bare Ru(0001), surface Ru atom (bonded to H and 9 Ru; level with the adsorbate-free surface's top heavy atom; one of 4 alike) beside reacted H2S (split into S (on Ru) and 2 × H (on Ru)), coverage 0.99 per nm² by RPBE ΔSCF on r²SCAN+rVV10 geometries (remark: other products may be lower) → core-level Ru 3d5/2 binding energy (from the Fermi level, calibrated to one measured line) 279.70 eV, core-level Ru 3d5/2 binding-energy shift (relative to the substrate's own line) -0.29 eV
clean RuAl(110), surface Ru atom (bonded to H, 6 Al and 4 Ru; level with the adsorbate-free surface's top heavy atom) beside intact adsorbed AlEt3, coverage 1.00 per nm² by PBEsol ΔSCF on r²SCAN+rVV10 geometries (remark: its lab check passed, but had no case like this; its calibration, in a metal, may not carry over) → core-level Ru 3d5/2 binding energy (from the Fermi level, calibrated to one measured line) 278.66 eV